First-principles data

GGA-PBEsol gives the (150) facet of CaLaGe3 (Cmcm, orthorhombic) a work function of 3.1 eV.
r²SCAN predicts that the (021) facet of HfGeSi (Cmcm, orthorhombic) has a work function of 4.8 eV.
r²SCAN predicts that the (10-10) facet of FeNiP (P-62m, hexagonal) has a work function of 4.6 eV.
r²SCAN predicts that the (100) surface of Sm4Re3Al5 (P21/m) has a work function of 3.0 eV.
r²SCAN predicts that the (110) surface of SrScHf2N4 (Imma) has a work function of 1.4 eV.
GGA-PBEsol predicts that the (11-22) facet of Hf7N (P6_3/mmc, hexagonal) has a work function of 3.3 eV.
r²SCAN predicts that the (111) facet of CuBe3 (P-4m2, tetragonal) has a work function of 4.5 eV.
r²SCAN predicts that the (211) facet of Cr3B2 (P4/mbm, tetragonal) has a work function of 4.5 eV.
r²SCAN+rVV10 predicts that the (001) surface of KLi4Ti4Ga6 (P4/mmm) has a work function of 2.1 eV.
r²SCAN gives the (101) facet of Sc2ON (I4_1/amd, tetragonal) a work function of 2.4 eV.
r²SCAN predicts that the (221) facet of Cu3Au-type MgPt3 has a work function of 4.7 eV.
r²SCAN predicts that the (111) facet of CaBe2Ge2-type LaNi2As2 (non-spin-polarized) has a work function of 4.0 eV.
r²SCAN predicts that the (010) surface of Mn2Os3Si (Immm) has a work function of 4.9 eV.
r²SCAN predicts that the (20-21) facet of ZrPd3 (P6_3/mmc, hexagonal) has a work function of 4.4 eV.
r²SCAN gives the (111) facet of PtIn (Pm-3m, cubic) a work function of 4.5 eV.
r²SCAN+rVV10 gives the (0001) surface of Nb16Sn5C12 (P63/mmc) a work function of 5.2 eV.
r²SCAN predicts that the (201) facet of DyCoSi (Pnma, orthorhombic) has a work function of 3.7 eV.
r²SCAN predicts that the (10-10) facet of Cu2Al3 (P-3m1, trigonal) has a work function of 4.5 eV.
r²SCAN predicts that the (102) facet of Ti2TcAl (P4/mmm, tetragonal) has a work function of 4.5 eV.
r²SCAN predicts that the (110) facet of IrSiAs (Pmn2_1, orthorhombic) has a work function of 5.0 eV.
r²SCAN gives the (213) facet of Ru2TiSb (I4/mmm, tetragonal) a work function of 3.9 eV.
r²SCAN gives the (0001) facet of Nb5As6 (P6_3/mmc, hexagonal) a work function of 5.1 eV.
r²SCAN predicts that the (001) facet of Ta2ReAu (P4/nmm, tetragonal) has a work function of 5.0 eV.
r²SCAN gives the (0001) facet of W2Pt2C (P-3m1, trigonal) a work function of 4.8 eV.